Computed values

formula  space group  system  method  result
yttrium gallium arsenide (Y5Ga2As)  I4/mcm, tetragonal  -  r²SCAN  net magnetization 0.0 μ_B/atom
Sc-Ti-Co compound Sc5TiCo6  Cmmm, orthorhombic  -  r²SCAN  mean Sc Bader volume 10.6 Å3; mean Ti Bader volume 10.8 Å3; mean Co Bader volume 19.5 Å3
Bi6NpO12  R-3  -  HSE06  calculated band-gap energy 3.2 eV
barium strontium magnesium fluoride (BaSrMg2F8)  I-4, tetragonal  -  r²SCAN  Pugh ratio (K/G) 4.44; longitudinal speed of sound 4.50 km/s; vt 1.87 km/s; average sound velocity 2.12 km/s; ΘD 254 K; amorphous limit of the lattice thermal conductivity 0.75 W/(m·K)
CuK3P2S7  P2_1/c, monoclinic  -  r²SCAN+rVV10  principal component of the electric field gradient at the copper site 8.80 ×10²¹ V/m²; asymmetry parameter η of the Cu EFG tensor 0.01; magnitude of e²qQ/h at the Cu site 46.8 MHz; highest NQR transition frequency for Cu 23.4 MHz
yttrium copper tin sulfide (YCuSnS3)  Ama2, orthorhombic  -  r²SCAN  hydrostatic pressure coefficient of the energy gap -12.2 meV/GPa; calculated change in band gap per unit volumetric strain 0.53 eV; calculated logarithmic volume derivative of the minimum direct bandgap -1.28 eV; hydrostatic bulk modulus 43.3 GPa
Ti3ZnCN  P-3m1  -  r²SCAN  rigidity modulus 115 GPa; Young modulus 279 GPa; Poisson's ratio 0.22; density 5.33 g/cm^3; hydrostatic bulk modulus 163 GPa; universal anisotropy 0.16
K4ScPu3O12  Im-3m  -  HSE06  calculated band-gap energy 1.8 eV
rubidium sodium iron bromide (RbNaFeBr4)  P2_1, monoclinic  -  r²SCAN+U+rVV10  distance between the nearest iron and bromine atoms 2.44 angstrom; distance between the nearest sodium and bromine atoms 2.95 angstrom; distance between the nearest rubidium and bromine atoms 3.37 angstrom
Ba8IrPt3  R-3m  193Ir Mössbauer spectrum  r²SCAN+rVV10  Ir Mössbauer shift δ (w.r.t. Ir metal) 3.06 mm/s
B2KNbO6  Pmn2_1, orthorhombic  -  r²SCAN  energy spacing of the two uppermost valence bands 0.00 eV
aluminum titanium niobium oxide (AlTiNbO6)  P4_2nm, tetragonal  -  HSE06  calculated smallest direct gap 3.48 eV; bandgap calculated with spin–orbit coupling (SOC) 3.48 eV
GaCmTeO6  P-31c, trigonal  -  r²SCAN  calculated smallest direct gap 3.19 eV
Zr-Rh-Sn compound Zr2Rh5Sn  Pbam, orthorhombic  -  r²SCAN  volume-normalized absorption cross section of a small nanosphere in water (400–700 nm) 8.2 μm²/μm³; volume-normalized absorption cross section of a small nanosphere in water (700–1350 nm) 3.0 μm²/μm³
La-Pd-Ag compound La3Pd4Ag2  C2/m, monoclinic  -  r²SCAN  E_f -0.6 eV/atom
lanthanum palladium scandium selenide (LaPdScSe3)  P2_1/m, monoclinic  -  r²SCAN  interband absorption edge 0.79 eV; solar absorptivity of the opaque material 65 %; visible light transmittance of a 10 nm film 37 %; hyperbolic bandwidth 0.00 eV; mean imaginary part of the interband dielectric function from 800 to 2500 nm 1.9